{"formula": "SnMg2Ba", "sg": "Cmcm, #63", "xc": "DFT-r2SCAN", "density [g/cm³]": 4.09, "energy above competing phases [meV/atom]": 80, "cohesive energy [eV/atom]": 2.62, "states at Fermi level [per eV per atom]": 0.54}
{"formula": "Ti3PbN", "sg": "Pm-3m", "case": "double counting: fixed, bands: r2scan, kelvin: 600", "xc": "r2SCAN+DMFT at 600 K with a fixed double counting", "magnetic ions' share of the states at the poorer edge of the gap by DMFT, taken as 0 if there is no gap or a wide band sets it [%]": 0.00}
{"formula": "Sc4Ge4NO2F27", "sg": "P1", "xc": "r2SCAN+rVV10", "volume [Å³/atom]": 15}
{"formula": "InZn2AsN4", "sg": "I-42m, #121", "xc": "AFQMC on cohesion (with the RPA's size correction)", "cohesive energy by AFQMC [eV per atom]": 3.61, "share of the cohesive energy that comes from correlation [%]": 60}
{"formula": "Mn8CoNi6O23F", "sg": "P1, #1", "xc": "a learned potential, Reuss's bound at 300 K, on a structure that the potential relaxed and DFT didn't", "Reuss bulk modulus at 300 K by a learned potential [GPa]": 200.5}
{"formula": "PdFe3MnB4", "sg": "P42mc, #105", "case": "(1 1 1) surface", "xc": "DFT-r2SCAN", "surface energy [J/m2]": 2.0}
{"formula": "NbNaO3", "sg": "Cmcm, #63", "xc": "DD-r2SCANH with spin-orbit coupling", "computed band gap [eV]": 4.6, "experiment": "NbNaO3 (Pbcm): band gap 3.4 eV (photoconductivity)"}
{"formula": "Mo2VC2", "sg": "R-3m, #166", "xc": "DFT-PBEsol", "net moment [μB/atom]": 0.0}
{"formula": "Cr9Cd3TeS15", "sg": "Pm, #6", "xc": "DFT-r2SCAN", "energy of formation [eV/atom]": -1.0}
{"formula": "VRbF3", "sg": "P63/mmc, #194", "xc": "DFT-r2SCAN", "density [g/cm³]": 3.96, "energy above competing phases [meV/atom]": 75, "cohesive energy [eV/atom]": 4.63}
{"formula": "CrSbS3", "sg": "Pnma, #62", "xc": "DFT-HSE06", "computed least direct gap [eV]": 2.16}
{"formula": "AlBe2F7", "sg": "R-3, #148", "xc": "DFT-r2SCAN", "density [g/cm³]": 2.35, "energy above competing phases [meV/atom]": 7}
{"formula": "SnCr2Te5", "sg": "C2/m, #12", "xc": "r2SCAN+rVV10", "remark": "the magnetic order is undecided", "largest atomic moment [μB]": 3.24, "magnetisation [T]": 0.00, "size of the spin polarisation at Fermi level [%]": 0.00, "lead of parallel spins over the best other order [meV per magnetic atom]": -3}
{"formula": "VBiO4", "sg": "Ama2, #40", "xc": "DFT-r2SCAN", "energy of formation [eV/atom]": -2.0}
{"formula": "ordered RuSe0.5S1.5", "sg": "R-3, #148", "xc": "DFT-HSE06", "computed least direct gap [eV]": 1.64}
{"formula": "Cd3PtO6H6F2", "sg": "C2/m, #12", "xc": "DD-RSH-CAM with spin-orbit coupling", "computed excess of the least direct gap over the band gap by DD-RSH-CAM [eV]": 0.00}
{"formula": "SiO4S", "sg": "P3m1, #156", "xc": "r2SCAN+rVV10", "net moment [μB/atom]": 0.0}
{"formula": "Pd2Ni", "sg": "Immm, #71", "case": "double counting: fixed, bands: pbesol, kelvin: 600", "xc": "PBEsol+DMFT at 600 K with a fixed double counting", "magnetic ions' share of the states at the poorer edge of the gap by DMFT, taken as 0 if there is no gap or a wide band sets it [%]": 0.00}
{"formula": "Y2CaOTe3", "sg": "Imm2, #44", "xc": "r2SCAN+rVV10", "bulk modulus [GPa]": 44}
{"formula": "BiRhCo", "sg": "I-4m2, #119", "xc": "vdW-DF-cx", "energy of formation [eV/atom]": 0.4}
{"formula": "CsFe3Mo2O11", "sg": "P321", "case": "bands: r2scan, kelvin: 600", "xc": "r2SCAN+DMFT on the frontier bands at 600 K, paramagnetic", "paramagnet's gap by DMFT on the frontier bands [eV]": 3.0, "paramagnet's lasting local moment along one axis by DMFT on the frontier bands [μB]": 4.9}
{"formula": "HfZn2GeO6", "sg": "Pna21, #33", "xc": "DFT-r2SCAN", "energy of formation [eV/atom]": -2.3}
{"formula": "MoMgF8", "sg": "P-3, #147", "xc": "r2SCAN+rVV10", "net moment [μB/atom]": 0.0}
{"formula": "MgScPS", "sg": "Pnma, #62", "case": "(0 0 1) surface", "xc": "r2SCAN+rVV10", "surface energy [J/m2]": 1.0}